Calculated properties

γ-Ge₃N₄ (ε = +2% along [110], all other strain components zero) was studied in DFT (PBE), where its average distance from each atom to its closest neighbor equals 1.958 angstrom, its min. Ge–1NN distance equals 1.927 angstrom and its longest Ge–neighbour distance in the first coordination sphere equals 2.031 angstrom.

Within DFT (PBEsol), NbTaO₅ in P2/m, #10 (+2.25% [010]/[100] shear strain) is found to have an average distance from each atom to its closest neighbor of 1.896 angstrom, a min. Nb–1NN distance of 1.849 angstrom and a longest Nb–neighbour distance in the first coordination sphere of 2.210 angstrom.